Compound; System; Functional; Remark; Arrhenius activation energy of desorption of the gaseous product (250 °C) [eV]; Log10 of the rate constant of desorption of the gaseous product in s⁻¹ (250 °C)
methylated amorphous SiO₂ with 2.8 Si-CH₃/nm² and 1.4 OH/nm² (model of SiOCH); "reaction Ru(tmm)(CO)3 → Ru(tmm)(CO)2* + CO (Ru(tmm)(CO)3 = tricarbonyl(trimethylenemethane)ruthenium) at a full inhibitor layer of HCOOH (bound by HCOOH + OH* → CHO2* + H2O; 1.4 per nm²), A = 1.45 nm², P = 10 Pa"; transition-state theory on HSE06-D3(BJ)//r2SCAN+rVV10; "not checked against measurements; one patch of a glass that a learned potential made; the slab may have a lower form; with estimated vibrations"; 0.22; 11.9
amorphous Si₃N₄ surface with 4.3 NH₂ nm⁻² and 4.3 NH nm⁻²; reaction N-H* + SiMe2(C2H4CF3)(NMe2) → N-SiMe2(C2H4CF3)* + HNMe2 (SiMe2(C2H4CF3)(NMe2) = (dimethylamino)dimethyl(3,3,3-trifluoropropyl)silane), A = 1.16 nm², P = 10 Pa; transition-state theory on optB88-vdW//r2SCAN+rVV10; "not checked against measurements; its edge-sharing tetrahedra may be unusually reactive; one patch of a glass that a learned potential made; the slab has a lower form"; 0.35; 12.6
a-HfO₂ with a surface OH coverage of 6.7 per nm²; reaction O-H* + WCl5 → O-WCl4* + HCl, A = 1.19 nm², P = 10 Pa; transition-state theory on HSE06-D3(BJ)//r2SCAN+rVV10; "not checked against measurements; one patch of a glass that a learned potential made; other bonds change too; with estimated vibrations"; 0.44; 12.6
amorphous Al2O3 with 7.2 OH per nm²; reaction O-H* + GaMe3 → O-GaMe2* + CH4 (GaMe3 = trimethylgallium), 1.11 nm² cell, gas at 10 Pa; transition-state theory on ωB97M-V//r2SCAN+rVV10; "not checked against measurements; one patch of a glass that a learned potential made; the slab has a lower form"; 0.09; 11.6